DFT results

## C26H16N4O4 in P-1
r2SCAN+rVV10 results
bulk modulus divided by modulus of rigidity: 2.53
longitudinal sound velocity vL: 3.91 km/s
transverse elastic wave velocity vt: 1.99 km/s
mean sound velocity vm: 2.23 km/s
ΘD: 317 K
minimum lattice contribution to the thermal conductivity: 1.0 W/(m·K)

## intermetallic ZrNbMo14 in Cmmm
DFT-r2SCAN results
average net Bader charge per Zr atom: 1.18 e
average net Bader charge per Nb atom: 0.61 e
average net Bader charge per Mo atom: -0.13 e

## intermetallic Y10PdCd3 in P63/mmc
DFT-r2SCAN results
minimum yttrium–palladium bond distance d_min: 2.82 Å
minimum yttrium–cadmium bond distance d_min: 3.13 Å

## CaNiAs in P-6m2
DFT-r2SCAN results
stiffness matrix element C11: 177 GPa
stiffness matrix element C12: 83.9 GPa
stiffness matrix element C13: 41.1 GPa
stiffness matrix element C33: 100 GPa
stiffness matrix element C44: 36.5 GPa

## RbMgCd3Sb3 in Pmm2
r2SCAN+rVV10 results
average net Bader charge per Rb atom: 0.80 e
average net Bader charge per Mg atom: 1.56 e
average net Bader charge per Cd atom: 0.30 e
average net Bader charge per Sb atom: -1.08 e

## Sr2Au4Ge3Bi in P-4m2
DFT-r2SCAN results
volume-normalized absorption cross section of a small nanosphere in water (400–700 nm): 19 μm²/μm³
volume-normalized absorption cross section of a small nanosphere in water (700–1350 nm): 7.3 μm²/μm³

## SrFeOSe in Cmc21
DFT-r2SCAN results
minimum iron–oxygen bond distance d_min: 1.89 Å
minimum strontium–oxygen bond distance d_min: 2.48 Å
minimum iron–selenium bond distance d_min: 2.59 Å

## Co21In2B6 (cobalt indium boride) in Fm-3m
DFT-r2SCAN results
Vzz at the In nucleus: 0.00 ×10²¹ V/m²
Vzz at the B nucleus: 0.33 ×10²¹ V/m²
boron electric field gradient (EFG) asymmetry parameter: 0.00
unsigned quadrupole coupling constant (QCC) of B: 0.319 MHz
highest ν_NQR(B): 0.160 MHz

## intermetallic CuAg14Au in Amm2
DFT-r2SCAN results
mean atoms-in-molecules (AIM) basin volume for Cu: 13.6 Å3
mean atoms-in-molecules (AIM) basin volume for Ag: 17.0 Å3
mean atoms-in-molecules (AIM) basin volume for Au: 19.9 Å3

## 57R-silicon carbide
r2SCAN shifted to the HSE06 gap results
optical absorption edge at 1 μm⁻¹ (direct transitions only): 4.53 eV
calculated E_onset − Eg: 1.80 eV
optical absorption edge at 10 μm⁻¹ (direct transitions only): 5.61 eV
coefficient of direct absorption for 589 nm light: 0.00 per μm
ideal solar cell efficiency for a 0.5 μm thick absorber with direct absorption only: 0.0 %

## C12H14CaN2O8 in C2/m
r2SCAN+rVV10 results
Vzz at the Ca nucleus: -0.83 ×10²¹ V/m²
calcium electric field gradient (EFG) asymmetry parameter: 0.62
unsigned quadrupole coupling constant (QCC) of Ca: 0.821 MHz
highest ν_NQR(Ca): 0.169 MHz
Vzz at the N nucleus: -7.14 ×10²¹ V/m²
nitrogen electric field gradient (EFG) asymmetry parameter: 0.46

## InU3O10 (indium uranium oxide) in P-1
r2SCAN+U results
calculated bandgap: 1.4 eV

## PdTe2O5 in C2/c
r2SCAN+rVV10 results
minimum tellurium–oxygen bond distance d_min: 1.88 Å
minimum palladium–oxygen bond distance d_min: 2.04 Å

## RbCu2TaTe4 (rubidium copper tantalum telluride) in Ama2
DFT-HSE06 results
calculated bandgap: 1.8 eV

## BaCa2MgTe4 in Cmcm
r2SCAN+rVV10 results
bulk modulus B: 36 GPa

## KTlB2Br8 in R-3
r2SCAN+rVV10 results
hole effective mass in the ab plane: 7.2 m0
hole effective mass along c: 3.6 m0

## Ca2Pd12Si7 (calcium palladium silicide) in P-3
DFT-r2SCAN results
volume-normalized absorption cross section of a small nanosphere in water (400–700 nm): 19 μm²/μm³
volume-normalized absorption cross section of a small nanosphere in water (700–1350 nm): 5.1 μm²/μm³

## intermetallic Ba3In2Ga2 in Immm
DFT-r2SCAN results
nearest-neighbour Ga–Ga distance: 2.53 Å
minimum indium–gallium bond distance d_min: 2.83 Å
minimum barium–gallium bond distance d_min: 3.59 Å

## Cs3Rb2NpF9 (cesium rubidium neptunium fluoride) in P-3m1
DFT-r2SCAN results
size of the spin moment per neptunium atom with spin-orbit interaction included: 2.44 μ_B

## BaSr2Mg in I4/mmm
DFT-r2SCAN results
Vzz at the Ba nucleus: 0.12 ×10²¹ V/m²
barium electric field gradient (EFG) asymmetry parameter: 0.00
unsigned quadrupole coupling constant (QCC) of Ba: 0.668 MHz
highest ν_NQR(Ba): 0.334 MHz
Vzz at the Mg nucleus: 0.26 ×10²¹ V/m²
magnesium electric field gradient (EFG) asymmetry parameter: 0.00

## TlCuUTe4 (thallium copper uranium telluride) in P21/m
r2SCAN+rVV10 results
U 5f orbital occupancy per atom: 2.9
uranium 5f band centre (filled states only, Fermi level at zero): -0.77 eV
Te 5s orbital occupancy per atom: 1.7
tellurium 5s band centre (filled states only, Fermi level at zero): -10.91 eV
Te 5p orbital occupancy per atom: 4.3
tellurium 5p band centre (filled states only, Fermi level at zero): -2.45 eV

## Ti4SnC2As in P-6m2
DFT-r2SCAN results
unsigned quadrupole coupling constant (QCC) of As: 70.2 MHz
highest ν_NQR(As): 35.1 MHz

## MgZn2MnO4 (magnesium zinc manganese oxide) in I-42m
r2SCAN+U results
largest sphere-integrated spin magnetisation: 4.04 μ_B

## intermetallic FePd5Cu4 in P4/mmm
DFT-r2SCAN results
on-site magnetic moment m_Fe: 3.46 μ_B